Calculated properties

HSE06 on r²SCAN geometries gives an O atom (bonded to 3 Ga; 2.60 Å from the defect) at an O vacancy (charge +2; the missing O was bonded to 2 Ga and 1 Zn; nearest metals Zn at 2.1 Å, Ga at 2.1 Å, Ga at 2.5 Å, Ga at 3.1 Å and Ga at 3.7 Å) in amorphous Ga-Zn-O with Ga:Zn = 1:1 (remark: such values missed their lab check; a learned potential made the glass; includes a lasting rearrangement of the glass) a quadrupole coupling C_Q of ¹⁷O of 5.67 MHz.

HSE06 on r²SCAN geometries gives an O atom (bonded to 3 Ga; 2.87 Å from the defect) at an O vacancy (charge +2; the missing O was bonded to 3 Ga; nearest metals Ga at 2.2 Å, Ga at 2.6 Å, Ga at 2.9 Å, Ga at 3.1 Å and Ga at 3.1 Å) in amorphous In-Ga-O with In:Ga = 1:5 (remark: such values missed their lab check; a learned potential made the glass) a quadrupole coupling C_Q of ¹⁷O of 5.11 MHz.

HSE06 on r²SCAN geometries predicts that an O atom (bonded to 2 In and 1 Ga; 3.39 Å from the defect) at interstitial H (charge +1; as a hydroxyl; nearest metals Zn at 2.3 Å, Zn at 2.4 Å, Ga at 2.8 Å, Zn at 3.1 Å and Ga at 3.2 Å) in amorphous oxide with a metal composition of In:Ga:Zn = 1:1:2 (remark: such values missed their lab check; a learned potential made the glass) has a quadrupole coupling C_Q of ¹⁷O of 4.64 MHz.

HSE06 on r²SCAN geometries gives an O atom (bonded to 2 Ga and 2 Zn; 3.68 Å from the defect) at interstitial H (charge -1; as a hydroxyl; nearest metals Zn at 2.3 Å, Zn at 2.4 Å, In at 3.0 Å, Ga at 3.0 Å and In at 3.0 Å) in a-InGaZnO4 model prepared by cooling at 270 K/ps (remark: such values missed their lab check; a learned potential made the glass; metals trap two of the electrons, and in HSE06 such forms are almost never as stable as charge +1) a quadrupole coupling C_Q of ¹⁷O of -3.17 MHz.

HSE06 on r²SCAN geometries predicts that an O atom (bonded to 2 Ga and 1 Zn at 1.88 to 1.99 Å) in amorphous Ga-Zn oxide (Ga:Zn = 2:1) (defect-free, quenched sample 7) (remark: such values missed their lab check; a learned potential made the glass) has a quadrupole coupling C_Q of ¹⁷O of 2.75 MHz.

DFT (r2SCAN) gives an O atom (bonded to 4 Zn; 2.67 Å from the defect) at interstitial H (charge -1; as H on metal; nearest metals Zn at 1.7 Å, Zn at 1.7 Å, Zn at 1.7 Å, Zn at 3.3 Å and Zn at 3.4 Å) in amorphous In-Zn-O with In:Zn = 1:5 (remark: such values missed their lab check; a learned potential made the glass; usually not the lowest form at this charge; the sign means little, as η is near 1) a quadrupole coupling C_Q of ¹⁷O of -2.93 MHz and a field-gradient asymmetry η of 0.90.

HSE06 on r²SCAN geometries gives an O atom (bonded to 1 In, 1 Ga and 1 Zn; 2.50 Å from the defect) at an O vacancy with one H 3.5 Å away (charge -1; as H on metal; the missing O was bonded to 1 In, 1 Ga and 1 Zn; the metals nearest to the vacant site are Zn at 1.7 Å, In at 1.9 Å, In at 2.4 Å, Zn at 3.3 Å and In at 3.4 Å) in amorphous oxide with a metal composition of In:Ga:Zn = 2:1:2 (remark: such values missed their lab check; a learned potential made the glass; it may ionize in a larger cell; metals trap two of the electrons, and in HSE06 such forms are almost never as stable as charge +1) a quadrupole coupling C_Q of ¹⁷O of 4.65 MHz.

DFT (r2SCAN) predicts that an O atom (bonded to 1 Ga and 2 Zn; 3.33 Å from the defect) at an O vacancy (charge 0; the missing O was bonded to 4 Zn; nearest metals Zn at 1.6 Å, Zn at 1.9 Å, Zn at 1.9 Å, Zn at 3.0 Å and In at 3.6 Å) in amorphous oxide with a metal composition of In:Ga:Zn = 1:1:4 (remark: such values missed their lab check; a learned potential made the glass) has a quadrupole coupling C_Q of ¹⁷O of 4.46 MHz and a field-gradient asymmetry η of 0.23.

DFT (r2SCAN) gives an O atom (bonded to 2 In, 1 Ga and 1 Zn; 3.04 Å from the defect) at interstitial H (charge -1; as H on metal; nearest metals In at 1.8 Å, Zn at 2.7 Å, In at 2.9 Å, In at 3.3 Å and Ga at 3.3 Å) in amorphous In-Ga-Zn oxide (In:Ga:Zn = 10:1:1) (remark: such values missed their lab check; a learned potential made the glass; the structure isn't a minimum in HSE06; usually not the lowest form at this charge) a quadrupole coupling C_Q of ¹⁷O of 1.46 MHz and a field-gradient asymmetry η of 0.11.

DFT (r2SCAN) gives an O atom (bonded to 2 Ga and 1 Zn; 2.91 Å from the defect) at an O vacancy holding two H (charge +2; as one H on metal and a hydroxyl; the missing O was bonded to 1 Ga and 3 Zn; nearest metals Ga at 1.6 Å, Zn at 2.1 Å, Zn at 2.1 Å, Zn at 2.6 Å and In at 3.4 Å) in amorphous In-Ga-Zn oxide (In:Ga:Zn = 1:3:6) (remark: such values missed their lab check; a learned potential made the glass) a quadrupole coupling C_Q of ¹⁷O of 4.77 MHz and a field-gradient asymmetry η of 0.81.

HSE06 on r²SCAN geometries predicts that an O atom (bonded to 4 In; 3.09 Å from the defect) at an O vacancy holding one H (charge +1; as H on metal; the missing O was bonded to 2 In and 2 Zn; nearest metals In at 1.9 Å, Zn at 2.0 Å, Zn at 2.4 Å, In at 2.6 Å and Ga at 3.5 Å) in amorphous In-Ga-Zn oxide (In:Ga:Zn = 5:1:3) (remark: such values missed their lab check; a learned potential made the glass) has a quadrupole coupling C_Q of ¹⁷O of 2.19 MHz.

HSE06 on r²SCAN geometries gives an O atom (bonded to 5 Zn; to 4 Zn without the defect; 2.90 Å from the defect) at interstitial H (charge -1; as H on metal; nearest metals Zn at 1.6 Å, Zn at 2.0 Å, Zn at 2.4 Å, Ga at 2.5 Å and Ga at 2.9 Å) in amorphous Ga-Zn-O with Ga:Zn = 1:2 (remark: such values missed their lab check; a learned potential made the glass; usually not the lowest form at this charge; includes a lasting rearrangement of the glass) a quadrupole coupling C_Q of ¹⁷O of -1.10 MHz.

DFT (r2SCAN) predicts that an O atom (bonded to 2 Ga and 1 Zn at 1.83 to 2.05 Å) (the higher in coupling of 2 such) in amorphous Ga-Zn-O with Ga:Zn = 5:1 (defect-free, quenched sample 4) (remark: such values missed their lab check; a learned potential made the glass) has a quadrupole coupling C_Q of ¹⁷O of 5.21 MHz and a field-gradient asymmetry η of 0.60.

HSE06 on r²SCAN geometries gives an O atom (bonded to 4 In; 3.51 Å from the defect) at interstitial H (charge -1; as a hydroxyl; nearest metals In at 2.3 Å, In at 2.6 Å, In at 2.7 Å, In at 2.9 Å and In at 3.0 Å) in In2O3 (amorphous) (remark: such values missed their lab check; a learned potential made the glass; metals trap two of the electrons, and in HSE06 such forms are almost never as stable as charge +1; includes a lasting rearrangement of the glass; the sign means little, as η is near 1) a quadrupole coupling C_Q of ¹⁷O of 1.44 MHz.

LAK on r²SCAN geometries predicts that an O atom (bonded to 2 In and 2 Zn; 3.09 Å from the defect) at interstitial H (charge -1; as H on metal; nearest metals In at 2.0 Å, In at 2.1 Å, In at 2.8 Å, In at 3.0 Å and Zn at 3.0 Å) in amorphous In-Zn-O with In:Zn = 2:1 (remark: such values missed their lab check; a learned potential made the glass; usually not the lowest form at this charge; includes a lasting rearrangement of the glass) has a quadrupole coupling C_Q of ¹⁷O of 2.08 MHz.

DFT (r2SCAN) predicts that an O atom (bonded to 2 Ga and 1 Zn at 1.82 to 2.18 Å) in amorphous oxide with a metal composition of In:Ga:Zn = 3:2:1 (defect-free, quenched sample 5) (remark: such values missed their lab check; a learned potential made the glass) has a quadrupole coupling C_Q of ¹⁷O of 4.79 MHz and a field-gradient asymmetry η of 0.41.

LAK on r²SCAN geometries predicts that an O atom (bonded to 3 Ga and 1 Zn; 2.92 Å from the defect) at interstitial H (charge +1; as a hydroxyl; nearest metals Zn at 2.5 Å, Ga at 2.5 Å, Ga at 2.6 Å, Zn at 2.6 Å and Ga at 2.7 Å) in amorphous oxide with a metal composition of In:Ga:Zn = 1:4:1 (remark: such values missed their lab check; a learned potential made the glass) has a quadrupole coupling C_Q of ¹⁷O of 3.70 MHz.

DFT (r2SCAN) predicts that an O atom (bonded to 1 In and 2 Ga; 3.00 Å from the defect) at an O vacancy holding one H (charge +1; as H on metal; the missing O was bonded to 1 In and 2 Ga; nearest metals Ga at 1.6 Å, In at 2.2 Å, Ga at 2.8 Å, In at 3.4 Å and Ga at 3.6 Å) in amorphous In-Ga oxide (In:Ga = 1:1) (remark: such values missed their lab check; a learned potential made the glass; includes a lasting rearrangement of the glass) has a quadrupole coupling C_Q of ¹⁷O of 2.70 MHz and a field-gradient asymmetry η of 0.79.

DFT (r2SCAN) predicts that an O atom (bonded to 2 In and 2 Zn; 3.29 Å from the defect) at interstitial H (charge +1; as a hydroxyl; nearest metals Zn at 2.3 Å, Zn at 2.5 Å, Zn at 2.5 Å, Zn at 2.6 Å and Ga at 2.8 Å) in amorphous oxide with a metal composition of In:Ga:Zn = 2:1:3 (remark: such values missed their lab check; a learned potential made the glass) has a quadrupole coupling C_Q of ¹⁷O of -2.57 MHz and a field-gradient asymmetry η of 0.85.

DFT (r2SCAN) gives an O atom (bonded to 2 In, 1 Ga and 1 Zn; 3.34 Å from the defect) at an O vacancy (charge +2; the missing O was bonded to 1 In, 2 Ga and 1 Zn; nearest metals In at 2.0 Å, Ga at 2.0 Å, Zn at 2.2 Å, Ga at 2.4 Å and Ga at 3.4 Å) in amorphous oxide with a metal composition of In:Ga:Zn = 2:3:1 (remark: such values missed their lab check; a learned potential made the glass; includes a lasting rearrangement of the glass) a quadrupole coupling C_Q of ¹⁷O of 4.78 MHz and a field-gradient asymmetry η of 0.33.

HSE06 on r²SCAN geometries predicts that an O atom (bonded to 1 In and 2 Ga at 1.84 to 2.32 Å) in amorphous In-Ga-O with In:Ga = 1:2 (defect-free, quenched sample 3) (remark: such values missed their lab check; a learned potential made the glass) has a quadrupole coupling C_Q of ¹⁷O of 5.16 MHz.

HSE06 on r²SCAN geometries gives an O atom (bonded to 1 Ga and 3 Zn at 1.90 to 2.15 Å) in amorphous Ga-Zn oxide (Ga:Zn = 1:5) (defect-free, quenched sample 7) (remark: such values missed their lab check; a learned potential made the glass; the sign means little, as η is near 1) a quadrupole coupling C_Q of ¹⁷O of 2.92 MHz.

HSE06 on r²SCAN geometries predicts that an O atom (bonded to 2 In and 1 Ga at 1.83 to 2.13 Å) in amorphous In-Ga-O with In:Ga = 2:1 (defect-free, quenched sample 6) (remark: such values missed their lab check; a learned potential made the glass) has a quadrupole coupling C_Q of ¹⁷O of 5.12 MHz.

HSE06 on r²SCAN geometries gives an O atom (bonded to 1 In, 1 Ga and 1 Zn at 1.80 to 2.07 Å) in amorphous oxide with a metal composition of In:Ga:Zn = 5:1:6 (defect-free, quenched sample 7) (remark: such values missed their lab check; a learned potential made the glass) a quadrupole coupling C_Q of ¹⁷O of 5.17 MHz.

LAK on r²SCAN geometries gives an O atom (bonded to 3 Ga; 2.71 Å from the defect) at interstitial H (charge -1; as H on metal; nearest metals Ga at 1.5 Å, Ga at 2.2 Å, Ga at 2.7 Å, Ga at 2.8 Å and Ga at 2.9 Å) in Ga2O3 (amorphous) (remark: such values missed their lab check; a learned potential made the glass; usually not the lowest form at this charge) a quadrupole coupling C_Q of ¹⁷O of 4.68 MHz.

LAK on r²SCAN geometries gives an O atom (bonded to 1 In and 3 Zn; 3.85 Å from the defect) at interstitial H (charge -1; as H on metal; nearest metals Zn at 1.6 Å, Zn at 1.7 Å, Zn at 2.8 Å, Zn at 3.1 Å and Zn at 3.2 Å) in amorphous In-Zn-O with In:Zn = 1:3 (remark: such values missed their lab check; a learned potential made the glass; usually not the lowest form at this charge; includes a lasting rearrangement of the glass) a quadrupole coupling C_Q of ¹⁷O of 1.89 MHz.

DFT (r2SCAN) gives an O atom (bonded to 4 In; 3.04 Å from the defect) at an O vacancy (charge 0; the missing O was bonded to 3 In; nearest metals In at 1.6 Å, In at 1.9 Å, In at 2.1 Å, In at 3.6 Å and In at 3.6 Å) in amorphous In-Zn-O with In:Zn = 5:1 (remark: such values missed their lab check; a learned potential made the glass; the sign means little, as η is near 1) a quadrupole coupling C_Q of ¹⁷O of -2.29 MHz and a field-gradient asymmetry η of 1.

LAK on r²SCAN geometries predicts that an O atom (bonded to 1 In, 1 Ga and 1 Zn; 3.61 Å from the defect) at an O vacancy (charge +2; the missing O was bonded to 3 Ga and 1 Zn; nearest metals Ga at 2.1 Å, Ga at 2.3 Å, Ga at 2.3 Å, Zn at 2.4 Å and Ga at 3.0 Å) in amorphous oxide with a metal composition of In:Ga:Zn = 1:3:2 (remark: such values missed their lab check; a learned potential made the glass) has a quadrupole coupling C_Q of ¹⁷O of 2.40 MHz.

LAK on r²SCAN geometries gives an O atom (bonded to 2 In and 2 Zn; 2.70 Å from the defect) (the higher in coupling of 2 such) at an O vacancy with one H 4.6 Å away (charge -1; as H on metal; the missing O was bonded to 3 In and 1 Zn; the metals nearest to the vacant site are In at 1.7 Å, In at 2.3 Å, In at 2.5 Å, In at 2.5 Å and Zn at 3.5 Å) in amorphous In-Zn-O with In:Zn = 1:1 (remark: such values missed their lab check; a learned potential made the glass; it may ionize in a larger cell; metals trap two of the electrons, and in HSE06 such forms are almost never as stable as charge +1) a quadrupole coupling C_Q of ¹⁷O of -1.53 MHz.

HSE06 on r²SCAN geometries predicts that an O atom (bonded to 1 In, 1 Ga and 2 Zn; 2.95 Å from the defect) at an O vacancy with one H 3.1 Å away (charge -1; as H on metal; the missing O was bonded to 1 Ga and 2 Zn; the metals nearest to the vacant site are Zn at 1.6 Å, Ga at 1.6 Å, Zn at 2.2 Å, Zn at 2.6 Å and In at 3.3 Å) in amorphous oxide with a metal composition of In:Ga:Zn = 2:1:1 (remark: such values missed their lab check; a learned potential made the glass; the structure isn't a minimum in HSE06; it may ionize in a larger cell; metals trap two of the electrons, and in HSE06 such forms are almost never as stable as charge +1) has a quadrupole coupling C_Q of ¹⁷O of 2.83 MHz.

DFT (r2SCAN) predicts that an O atom (bonded to 2 In and 2 Zn at 1.99 to 2.14 Å) in amorphous In-Zn-O with In:Zn = 1:2 (defect-free, quenched sample 6) (remark: such values missed their lab check; a learned potential made the glass) has a quadrupole coupling C_Q of ¹⁷O of -2.56 MHz and a field-gradient asymmetry η of 0.64.

HSE06 on r²SCAN geometries gives an O atom (bonded to 3 In; 3.07 Å from the defect) at an O vacancy holding one H (charge -1; as H on metal; the missing O was bonded to 1 In, 1 Ga and 2 Zn; nearest metals Ga at 1.7 Å, Zn at 1.9 Å, Zn at 1.9 Å, In at 2.6 Å and Ga at 3.2 Å) in amorphous oxide with a metal composition of In:Ga:Zn = 4:2:3 (remark: such values missed their lab check; a learned potential made the glass; metals trap two of the electrons, and in HSE06 such forms are almost never as stable as charge +1) a quadrupole coupling C_Q of ¹⁷O of 6.26 MHz.